Simulation summary

We ran rev-vdW-DF2 on the reaction Ir(MeCp)(cod)* → Ir(MeCp)* + cod* on Ir(211) precovered with 7.7 CO per nm² (1.82 nm² cell, cod: 1,5-cyclooctadiene) (remark: a lower path may have been missed; DFT didn't follow the whole path) and found that its Ir-C distance in the transition state (breaking bond) is 2.75 Å, its magnitude of the transition state's imaginary frequency (rigid slab) is 52 cm-1, its net Bader charge on the adsorbate in the transition state is 0.25 e and its zero-point correction to the forward barrier is -0.07 eV.

We ran HSE06 on the Si vacancy near the interface of a SiO<sub>2</sub> layer on 4H-SiC(1-100) (at a depth of 1.9 Å in the 4H-SiC from interface 1, site bound to 4 C) (remark: one site in one model; a metastable level; the defect moves or rebonds away from this site; a broken-symmetry spin state; this method missed its lab check) and found that its transition level above valence band of 4H-SiC (0/-1) is 2.64 eV, its transition level below conduction band of 4H-SiC (0/-1) is 0.49 eV, its transition level above valence band of amorphous SiO2 (0/-1) is 4.79 eV and its transition level below conduction band of amorphous SiO2 (0/-1) is 2.68 eV.

When a complex of F at the O position and F at the O position in cubic Y<sub>2</sub>O<sub>3</sub> (charge -1, spin 1/2, about C1 symmetry, nucleus: O with 4 Y at 2.22 to 2.29 Å, 4.06 Å from the atom with the most spin) is calculated with r2SCAN on HSE06 geometries (remark: in a test radical the isotropic part was over 25% off the all-electron value), the isotropic ¹⁷O hyperfine coupling a is -14.5 MHz and the axial ¹⁷O hyperfine coupling b (A∥ = a + 2b) is -3.52 MHz.

We ran rev-vdW-DF2//r2SCAN+rVV10 on ZrCl4 adsorbed on hydroxylated MgO(111), with 13.1 bridging OH per nm² (coverage 1.09 per nm², intact) (remark: not checked against measurements) and found that its adsorption energy (negative if bound) is -2.30 eV.

When Ca on Sn's site in rutile SnO2 (space group P42/mnm) (net spin 3 μB at charge +1 and 2 μB at charge 0) is calculated with HISS (remark: the spin is unsure; from an extrapolated curve; such barriers missed their lab check, and real ones can be far lower), the classical capture barrier from the configuration-coordinate curves (electron capture at charge +1) is 0.53 eV.

We ran rev-vdW-DF2 on N diffusion in Ru toward the stepped (10-15) surface (initial state: most stable site 2.15–4.3 Å deep, final state: most stable subsurface site down to 2.15 Å, moving atom: the most weakly adsorbed of 10 N per cell (9.9 nm⁻²), others remain adsorbed) (remark: not checked against measurements) and found that its overall barrier (without zero-point energy) is 1.07 eV, its zero-point correction to the barrier is 0 eV and its rate prefactor (300 °C) is 6e+12 s⁻¹.

We ran RPBE on r2SCAN+rVV10 geometries on a zero-bias MIM junction of FE ZrO<sub>2</sub>(111) (Pca2_1) with Ru(0001) on both sides (6 cation planes thick, hcp Ru strained to fit the film, abrupt single-domain model, polarization counted from cubic fluorite, with 1/2 F added for each outermost cation at its top interface, polarized away from the top interface) (remark: not checked against measurements) and found that its shift of the top interface's electron barrier from the stoichiometric interface's is 0.04 eV.

We ran ωB97M-V/C-PCM//B3LYP-D4 on the aqueous Ga–P oxidation reaction between H<sub>2</sub>O<sub>2</sub> and the Ga(OH)<sub>2</sub>(H<sub>2</sub>O)–PH<sub>2</sub> molecular cluster model of GaP (multistep oxidation in 1 M etchant with 6 extra explicit solvent waters) (remark: this method missed its lab check; the change with temperature is unreliable; probably too high, as this functional overestimates saddles with a long O-O bond; the metal has fewer neighbors than in many solids, so may react far more easily than its film; the metal may hold too few waters; ωB97M-V's barriers on metals are below measured ones) and found that its log10 of the Eyring rate per bond in s⁻¹ (80 °C, 1 mol/L of etchant) is -1.2.